DFT results

r2SCAN+rVV10 on rescaled rev-vdW-DF2 geometries run on subsurface interstitial F under the Al-terminated RuAl(100) surface, the most weakly bound atom of an adsorbed layer of 9.8 F atoms/nm² (7 per cell), with the others left on the surface, most stable site 2.15 to 4.3 Å deep (remark: the same calculation in rev-vdW-DF2 missed its lab check on pure metals) finished: energy relative to adsorbed F = 5.12 eV
r2SCAN+rVV10 on rescaled rev-vdW-DF2 geometries run on subsurface F_i at the Ru/Si-terminated CsCl-type RuSi(110) surface, the most weakly bound atom of an adsorbed layer of 9.6 F atoms/nm² (7 per cell), with the others left on the surface, most stable site up to 2.15 Å deep (remark: the same calculation in rev-vdW-DF2 missed its lab check on pure metals; a host atom moved far off its site; metastable, as a structure with a displaced host atom lies over 1 eV lower; reference state: metastable, as a structure with another adatom moved lies lower) finished: energy relative to adsorbed F = 4.02 eV
rev-vdW-DF2 run on subsurface interstitial F under the Si-terminated NiSi2(111) surface, the most weakly bound atom of an adsorbed layer of 5.9 F atoms/nm² (3 per cell), with the others left on the surface, most stable site 2.58 to 5.16 Å deep (remark: this method missed its lab check on pure metals) finished: energy relative to adsorbed F = 3.23 eV
RPBE on rescaled rev-vdW-DF2 geometries run on F at a subsurface interstitial site of the C54-phase TiSi2(131) surface terminated by both Si and Ti, axes a < b < c, the most weakly bound atom of an adsorbed layer of 5.4 F atoms/nm² (4 per cell), with the others left on the surface, most stable site 2.15 to 4.3 Å deep (remark: the same calculation in rev-vdW-DF2 missed its lab check on pure metals; metastable, as a structure with a displaced host atom lies lower) finished: energy relative to adsorbed F = 3.16 eV
RPBE on rescaled rev-vdW-DF2 geometries run on fluorine interstitial in the subsurface region of Cu(100), 1.7 F atoms/nm², most stable site 2.15 to 4.3 Å deep (remark: the same calculation in rev-vdW-DF2 missed its lab check on pure metals; reference state: has an imaginary mode, so a lower structure may lie near) finished: energy relative to adsorbed F = 3.05 eV